Computed values

[r2SCAN+rVV10] Ni3PdSb3 in Pbcm: crystal density = 9.31 g cm⁻³, energy above the convex hull of competing phases = 90 meV per atom, cohesive energy per atom = 4.14 eV atom⁻¹, DOS at EF = 0.60 per eV per atom
[r2SCAN meta-GGA] Ga3AlO3 in P-3: crystal density = 5.11 g cm⁻³, energy above the convex hull of competing phases = 364 meV per atom, cohesive energy per atom = 4.52 eV atom⁻¹, DOS at EF = 0.11 per eV per atom
[r2SCAN meta-GGA] K₂Cd₄MnO₄(ClO₄)(OH)₈ in P1̄, no. 2: crystal density = 3.56 g cm⁻³, energy above the convex hull of competing phases = 38 meV per atom, cohesive energy per atom = 3.46 eV atom⁻¹
[r2SCAN+rVV10] Ga₃S₄ in Cmcm, no. 63: crystal density = 3.49 g cm⁻³, energy above the convex hull of competing phases = 21 meV per atom, cohesive energy per atom = 3.84 eV atom⁻¹
[r2SCAN meta-GGA] CaLa₂IrO₆ in P1̄, no. 2: crystal density = 6.69 g cm⁻³, energy above the convex hull of competing phases = 52 meV per atom, cohesive energy per atom = 6.17 eV atom⁻¹
[r2SCAN meta-GGA] Sr₅C₂Te in Cm, no. 8: crystal density = 3.20 g cm⁻³, energy above the convex hull of competing phases = 61 meV per atom, cohesive energy per atom = 3.83 eV atom⁻¹, DOS at EF = 0.30 per eV per atom
[r2SCAN meta-GGA] Mn₂Pt in I4₁/amd, no. 141: crystal density = 11.54 g cm⁻³, energy above the convex hull of competing phases = 23 meV per atom, cohesive energy per atom = 4.60 eV atom⁻¹, DOS at EF = 0.45 per eV per atom
[r2SCAN meta-GGA] SrTa₂P₂ in I4/mmm, no. 139: crystal density = 8.24 g cm⁻³, cohesive energy per atom = 5.77 eV atom⁻¹, DOS at EF = 0.358 per eV per atom
[r2SCAN+rVV10] InZr₃F₁₃ in P3̄m1, no. 164: crystal density = 4.32 g cm⁻³, energy above the convex hull of competing phases = 47 meV per atom, cohesive energy per atom = 5.67 eV atom⁻¹
[r2SCAN meta-GGA] Ru₄B in P6̄m2, no. 187: crystal density = 11.34 g cm⁻³, energy above the convex hull of competing phases = 49 meV per atom, cohesive energy per atom = 6.37 eV atom⁻¹, DOS at EF = 0.65 per eV per atom
[DFT (PBEsol)] Ti2Zn3Si in Fmmm: crystal density = 6.08 g cm⁻³, DOS at EF = 0.56 per eV per atom
[r2SCAN meta-GGA] PdSnGe in P4/nmm, no. 129: crystal density = 8.08 g cm⁻³, energy above the convex hull of competing phases = 124 meV per atom, cohesive energy per atom = 3.96 eV atom⁻¹, DOS at EF = 0.36 per eV per atom